DFT results

Calculations on the etch reaction SnF4(s) + CH3COOH(g) → SnF3(CH3COO)(g) + HF(g) of bulk solid phase of SnF4 (I4/mmm) with rev-vdW-DF2//r2SCAN+rVV10 (remark: only r2SCAN+rVV10 has a lab check's verdict) yield an overall reaction energy per atom removed of 1.17 eV.